Formula, Space group, Case, Method, Remark, Substitution energy [eV]
Ge₅SiN₈, #6, "C_N center (site 2 of 8), on 1 of 16 sublattice sites", PET-OMat-S+D3(BJ) (machine-learned potential), -, 2.7
InGaAlP₃, #44, "Si_P center (next to 2 Al and 2 In), on 1 of 15 sublattice sites", MACE-MPA-0 (machine-learned potential), -, 1.5
wurtzite MgO, -, "In_Mg center, on 1 of 18 sublattice sites", DFT-PBE, doubtful: it includes the strain energy of another functional's geometry, 3.9
zincblende BeSe, -, "As_Se center, on 1 of 27 sublattice sites", SevenNet-l3i5 (machine-learned potential), -, 1.6
Cd3Hg3STe5, Cm, "Au substituting for Hg (site 1 of 3), 1 in 9", SevenNet-l3i5 (machine-learned potential), -, 0.4
BaSrIn₂O₅, #9, "La_Ba center, on 1 of 4 sublattice sites", r²SCAN+rVV10+SOC, doubtful: it includes the strain energy of another functional's geometry, -0.8
Zr₃Ta₂C₅, #12, "W_Zr center (site 2 of 2), on 1 of 9 sublattice sites", DFT-PBE, doubtful, 2.4
alpha-SnO, #129, "Sb_Sn center, on 1 of 16 sublattice sites", PBE+D3(BJ), doubtful, 1.0